1L-SnSe in the SnS-type phase, under +2% uniaxial strain along the armchair direction, zigzag lattice constant fixed, relaxed from a polar initial structure; DFT-LDA (remark: not checked against measurements); lattice constant along the armchair axis 4.281 Å; lattice constant along the zigzag axis 4.198 Å; thickness between its outer atomic planes 2.70 Å; polar displacement of the metals along the armchair axis 0.149 Å; in-plane 2D polarization 150 pC/m; effective charge of a metal atom over its polar displacement 5.6 e
transition state of the gas-phase reaction Si(CH3)2(N(CH3)2)2 + SiCl(OSiH3)3 → SiCl(CH3)2(N(CH3)2) + Si(OSiH3)3(N(CH3)2), singlet path; second reactant: a molecular model of a chloride; surface modeled: silica; ωB97X-D3(BJ); magnitude of the imaginary frequency 156 cm-1; total Hirshfeld charge on the first reactant's atoms 0.19 e